First-principles data

According to an optimally tuned hybrid (PBE-based), KBi₂CuS₄ [Cmc2₁] has a tuned short-range exact-exchange admixture of 24.0 % and a position variance ⟨r²⟩ − ⟨r⟩² of the tuning Wannier function of 2.23 Å².
According to hybrid DFT (HSE06), Tl₂Se₅ [C2/m] has a computed smallest direct band-gap energy E_g,dir of 0.84 eV and a computed E_g (with SOC) of 0.71 eV.